1. Ti8CN2 (space group C2/m), Hf at infinite dilution: r2SCAN Ti-site substitutional solution enthalpy of Hf -0.13 eV, Ti-site substitutional solution enthalpy of Hf at solute saturation -0.06 eV, volume change per Hf atom substituting for Ti 4.0 Å^3